First-principles data

| Formula | Case | Theory | Remark | E_segr vs the solute in its ground-state site in bulk Rh (<0 = bound) [eV] |
|---|---|---|---|---|
| Si diffusion along the coincidence interface of Rh(111) with β-Si₃N₄(0001) | 25:3 supercell match, relative rotation 30°, with the strain (2% and 2%) applied to Si₃N₄ | r2SCAN meta-GGA | this method missed its lab check; an idealized interface | -0.87 |
| Te diffusion along the coincidence interface of Rh(111) with Al-terminated α-Al2O3(0001) | matched at 3:1 surface cells, rotated by 30°, Al2O3 strained by -2.2% and -2.2% | r2SCAN meta-GGA | this method missed its lab check; an idealized interface; the cell's two interfaces act on each other across the thin layer | -0.82 |
| grain-boundary diffusion of Br along the Σ11 (113)[11̄0] symmetric tilt boundary of fcc Rh | - | DFT (PBEsol) | the same calculation in r2SCAN missed its lab check | -0.71 |
| B diffusion along the coincidence interface of Rh(111) with O-terminated α-quartz SiO2(0001) | matched at 13:4 surface cells, rotated by 13.9°, SiO2 strained by -1.5% and -1.5% | DFT (PBEsol) | the same calculation in r2SCAN missed its lab check; an idealized interface; metastable, as the host can rebuild around the defect; some host atoms leave their sites in the lowest form | -3.02 |